{"formula": "BiSbSeTe2", "sg": "No. 160", "xc": "rev-vdW-DF2", "ΔEf [eV/atom]": -0.24}
{"formula": "InWO3", "sg": "No. 221", "xc": "DFT-r2SCAN", "mean atomic volume [Å^3/atom]": 12.6}